DFT results

r²SCAN+rVV10 predicts that PH3 adsorbed on methylated a-SiO2 (SiOCH model) with 2.8 Si-CH3 and 1.4 OH per nm² (1.45 nm² cell) (remark: one patch of a glass that a learned potential made; the slab may have a lower form) has a minimum interatomic distance between P of the adsorbed molecule and H of the substrate surface of 2.46 Å and a Q_Bader(adsorbate) of 0.05 e.
r²SCAN+rVV10 predicts that PH3 adsorbed on Si(110) surface with each topmost Si atom capped by one hydrogen atom (1.25 nm² cell) has a minimum interatomic distance between P of the adsorbed molecule and H of the substrate surface of 3.00 Å.